Simulation summary

| Crystal | Symmetry | Case | Theory | Computed electronic band gap [eV] |
|---|---|---|---|---|
| (110) Heusler SnCo2Ti surface | #225 | film thickness 8.5 Å | GGA-PBEsol | 0.00 |
| Ti3MoRh | Cmcm | - | HSE06 hybrid DFT | 0.00 |